Computed values

HSE06 predicts that C on O's site next to Ga on In's site in bixbyite In2O3 (Ia-3) (charge +3, spin 1/2, on the In site with 6 O at a mean 2.19 Å, about C1 symmetry, nucleus: In with 5 O at 2.09 to 2.31 Å, 3.4 Å from the atom with the most spin) (remark: probably depends on the cell's size; the isotropic part lacks core polarization) has an A_iso(¹¹⁵In) of 242 MHz and an anisotropic ¹¹⁵In hyperfine interaction constant b (A∥ = a + 2b) of 1.05 MHz.